First-principles data

Within DD-RSH-CAM, a Si interstitial defect (Si_i) in α-arsenic selenide is found to have a shortest Si–Se separation, defect charge +2 of 2.28 Å and a shortest Si–Se separation, defect charge 0 of 2.29 Å.
Within r2SCAN+rVV10, interstitial Si in GeAsSe (space group Pnna) is found to have a shortest Si–Se separation, defect charge +4 of 2.32 Å, a shortest Si–As separation, defect charge +2 of 2.36 Å and a shortest Si–As separation, defect charge +1 of 2.32 Å.